Computed values

Formula	Case	Functional	Remark	Result
the reaction CH3OH* → CH3O* + H* on Rh(111) precovered with 3.0 PF3 per nm²	1.01 nm² cell	harmonic transition-state theory on r2SCAN+rVV10//rev-vdW-DF2	the same calculation in rev-vdW-DF2 missed its lab check on clean surfaces' barriers; the slab's lower magnetic state isn't used	log10 of the forward rate constant in s⁻¹ (200 °C) 5.1; log10 of the forward rate constant in s⁻¹ (300 °C) 6.5; log10 of the forward rate constant in s⁻¹ (400 °C) 7.5; log10 of the backward rate constant in s⁻¹ (300 °C, per site at unit coverages) 4.3
CH2CHCHCH2(ads) → CH2CHCHCH(ads) + H(ads) on HfN(100) with mixed Hf/N termination	-	harmonic transition-state theory on RPBE//rev-vdW-DF2	-	log10 of the forward rate constant in s⁻¹ (200 °C) -5.5; log10 of the forward rate constant in s⁻¹ (300 °C) -2.2; log10 of the forward rate constant in s⁻¹ (400 °C) 0.1; log10 of the backward rate constant in s⁻¹ (300 °C, per site at unit coverages) 3.7; log10 of the reaction probability per collision from the gas (300 °C) -7.4
elementary step Ru(C2H5)Cp(CO)2* → Ru(C2H4)Cp(CO)2* + H* on the Ru(10-15) surface precovered with 8.9 CO species per nm²	1.69 nm² surface supercell	harmonic transition-state theory on RPBE//rev-vdW-DF2	may be too fast, as any rise to the separated fragments isn't counted; the reactant is unbound in this method, so this means little	log10 of the forward rate constant in s⁻¹ (200 °C) -0.3; log10 of the forward rate constant in s⁻¹ (300 °C) 2.0; log10 of the forward rate constant in s⁻¹ (400 °C) 3.6
reaction Ir(Me-amd)(CO)2* → Ir(Me-amd)(CO)* + CO* on Ir(111) precovered with 5.6 CO per nm²	1.61 nm² cell, Me-amd: N,N'-dimethylacetamidinate	harmonic transition-state theory on rev-vdW-DF2	this method missed its lab check on clean surfaces' barriers; the barrier may be too high, as the path starts above the reactants' lowest state; may be too fast, as any rise to the separated fragments isn't counted	log10 of the forward rate constant in s⁻¹ (200 °C) 9.9; log10 of the forward rate constant in s⁻¹ (300 °C) 10.5; log10 of the forward rate constant in s⁻¹ (400 °C) 10.9; log10 of the reaction probability per collision from the gas (300 °C, if the layer doesn't block it) 0.0
reaction Al(CH3CH(CH2)CH3)2Cl* → Al(CH3CH(CH2)CH3)2* + Cl* on Al/Cu-terminated θ-CuAl2(101)	-	harmonic transition-state theory on rev-vdW-DF2	this method missed its lab check on barriers	log10 of the forward rate constant in s⁻¹ (200 °C) 12.3; log10 of the forward rate constant in s⁻¹ (300 °C) 12.4; log10 of the forward rate constant in s⁻¹ (400 °C) 12.5; log10 of the backward rate constant in s⁻¹ (300 °C, per site at unit coverages) 12.2; log10 of the reaction probability per collision from the gas (300 °C) 0.0
SiH4* → SiH3* + H* on CoSi2(111), Si-terminated, 1.3 iPr-amd nm⁻² precoverage	1.49 nm² cell, iPr-amd: N,N'-diisopropylacetamidinate	harmonic transition-state theory on rev-vdW-DF2	this method missed its lab check on clean surfaces' barriers	log10 of the forward rate constant in s⁻¹ (200 °C) 5.3; log10 of the forward rate constant in s⁻¹ (300 °C) 6.3; log10 of the forward rate constant in s⁻¹ (400 °C) 7.1; log10 of the backward rate constant in s⁻¹ (300 °C, per site at unit coverages) 0.9; log10 of the reaction probability per collision from the gas (300 °C, if the layer doesn't block it) -5.5
the reaction MoO2(acac)2* → MoO2(CH3C(O)CHC(CH2)O)(acac)* + H* on Mo(321) precovered with 5.4 Al per nm²	1.67 nm² cell, acac: acetylacetonate	harmonic transition-state theory on RPBE//rev-vdW-DF2	may be too fast, as any rise to the separated fragments isn't counted	log10 of the forward rate constant in s⁻¹ (200 °C) 11.8; log10 of the forward rate constant in s⁻¹ (300 °C) 12.1; log10 of the forward rate constant in s⁻¹ (400 °C) 12.2; log10 of the reaction probability per collision from the gas (300 °C) 0.0
CH3CC(ads) → CH2CC(ads) + H(ads) on RuAl(110) with mixed Al/Ru termination	-	harmonic transition-state theory on optB88-vdW//rev-vdW-DF2	the same calculation in rev-vdW-DF2 missed its lab check on barriers	log10 of the forward rate constant in s⁻¹ (200 °C) 5.3; log10 of the forward rate constant in s⁻¹ (300 °C) 6.7; log10 of the forward rate constant in s⁻¹ (400 °C) 7.6; log10 of the backward rate constant in s⁻¹ (300 °C, per site at unit coverages) 7.3
reaction Ni(CH2CHCH2)(Cp)* → Ni(CH2CHCH)(Cp)* + H* on Al/Ni-terminated NiAl(110) precovered with 22.4 Ni per nm²	0.94 nm² surface supercell	harmonic transition-state theory on optB88-vdW//rev-vdW-DF2	the same calculation in rev-vdW-DF2 missed its lab check on clean surfaces' barriers; the surface itself rearranges; the program warned about an electronic state; an adsorbate's ring lies on the surface, and has nearly left its metal; an adsorbed state may be short-lived; the layer rearranges into a higher form than its reference, and a lower one may exist; only an estimate, as no saddle converged; may be too fast, as any rise to the separated fragments isn't counted	log10 of the forward rate constant in s⁻¹ (200 °C) 6.9; log10 of the forward rate constant in s⁻¹ (300 °C) 7.9; log10 of the forward rate constant in s⁻¹ (400 °C) 8.7
reaction W(cyclo[CCHCHCHCH])(Cp)* → W(Cp)* + cyclo[CCHCHCHCH]* on W(110)	-	harmonic transition-state theory on rev-vdW-DF2	this method missed its lab check on barriers; an adsorbate's ring lies on the surface, and has nearly left its metal	log10 of the forward rate constant in s⁻¹ (200 °C) 3.0; log10 of the forward rate constant in s⁻¹ (300 °C) 4.7; log10 of the forward rate constant in s⁻¹ (400 °C) 6.0
formation of SiCl3* and H* from SiHCl3* on the Ni/Si-terminated NiSi(111) slab with CO preadsorbed at a surface density of 8.6 nm⁻²	1.16 nm² surface supercell	harmonic transition-state theory on RPBE//rev-vdW-DF2	the surface itself rearranges; may be too fast, as any rise to the separated fragments isn't counted; the reactant is unbound in this method, so this means little	log10 of the forward rate constant in s⁻¹ (200 °C) -18.8; log10 of the forward rate constant in s⁻¹ (300 °C) -13.5; log10 of the forward rate constant in s⁻¹ (400 °C) -9.8